Simulation summary

Formula & Symmetry & Method & Polycrystalline transverse sound velocity [km s⁻¹] & Debye temperature Θ$_{D}$ from the average sound velocity [K] \\
\hline
Pd$_{2}$Pt$_{7}$AuAg & Cm, monoclinic & EAM (force field) & 1.757 & 239.4 \\